[DFT (r2SCAN)] CdHg2SeTe2 (Imm2), (100) surface, 4.5 Å film: E_surf = 0.17 J/m2
[HISS] (010) ZrPt6Zn5 surface (No. 65), 6.0 Å film (remark: doubtful: it includes the strain energy of another functional's geometry): E_surf = 1.78 J/m2
[hybrid DFT (HSE06)] Cs2PdAuO4 (Amm2), (010) surface, 7.8 Å film (remark: doubtful: it includes the strain energy of another functional's geometry): E_surf = 0.16 J/m2
[DFT (PBEsol)] (101) W2Co surface (No. 140), 5.5 Å film: E_surf = 3.74 J/m2
[DFT (PBEsol)] (001) W4Mo3 surface (No. 12), 5.2 Å film: E_surf = 4.09 J/m2
[DFT (PBEsol)] kullerudite (NiSe2), (100) face, 7.3 Å film: E_surf = 0.87 J/m2
[DFT (r2SCAN)] (0001) Ti3In2 surface (No. 166), 9.8 Å film (remark: doubtful: it includes the strain energy of another functional's geometry): E_surf = 1.88 J/m2
[AM05] (100) MoNi8 surface (No. 139), 11.2 Å film (remark: doubtful: it includes the strain energy of another functional's geometry): E_surf = 3.02 J/m2
[DFT (r2SCAN)] VNi2Ga (I4/mmm), (100) surface, 7.8 Å film (remark: doubtful: it includes the strain energy of another functional's geometry): E_surf = 2.09 J/m2
[DFT (PBEsol)] (101) RhPd5 surface (No. 123), 5.3 Å film: E_surf = 2.08 J/m2
[DFT (r2SCAN)] (010) BaCo2Ga5 surface (No. 71), 13.7 Å film: E_surf = 1.09 J/m2
[PET-OMat-S (machine-learned potential)] (10-10) WCr2 surface (No. 194), 4.1 Å film: E_surf = 3.30 J/m2